Calculated properties

According to LDA on PBEsol geometries, H atoms randomly occupying interstitial sites in Co [#194] (concentration of 12.0 per 100 lattice sites, magnetic moments initialized parallel) has a mean size of an atom's magnetic moment of 1.31 μB and a largest size of an atom's magnetic moment of 1.56 μB.